Simulation summary

## As_2O≡Ga• defect near the interface of Al<sub>2</sub>O<sub>3</sub> on cation-ended In<sub>0.5</sub>Ga<sub>0.5</sub>As(001), 0.5 Å into the In0.5Ga0.5As from interface 1, the upper cation-terminated (001) face of In0.5Ga0.5As against Al2O3, total charge 0, reaction: Ga-H + H2O → Ga-OH + H2
HISS results
remark: one path at one site in one model; the products have a lower arrangement; not checked against measurements
energy of the final state relative to the neutral passivated site alone and H2O in the gas: -0.10 eV